As in place of one Al atom 2.9 Å below the Al-terminated NiAl(100) surface | RPBE on rescaled rev-vdW-DF2 geometries (remark: the same calculation in rev-vdW-DF2 missed its lab check on pure metals; reference state: run without spin, though it may be magnetic) | energy of the impurity at this site relative to the same kind of site 5.7 Å deep (negative means more stable here): -0.02 eV
Ru [Fm$\bar{3}$m, no. 225], Cr_Ru at the (111) intrinsic stacking fault | RPBE on r2SCAN geometries (remark: not checked against measurements; this method finds another magnetic state) | E$_{seg}$ at the site nearest the fault plane, negative for binding: -0.127 eV | segregation energy on the site near the fault that is lowest in r2SCAN but not in this method, negative if bound: -0.014 eV
Rh [Fm-3m], Ni on Rh's site at the coherent twin boundary on (111) | RPBE on r2SCAN geometries (remark: not checked against measurements; this method finds another magnetic state) | segregation energy on the site near the fault that is lowest in r2SCAN but not in this method, negative if bound: -0.017 eV
Os [P6$_3$/mmc, no. 194], Cr solute atom at an Os lattice site near the I2 SF on (0001) | RPBE on r2SCAN geometries (remark: not checked against measurements; the guest's magnetic state differs between sites; this method finds another magnetic state) | E$_{seg}$ at the site nearest the fault plane, negative for binding: 0.085 eV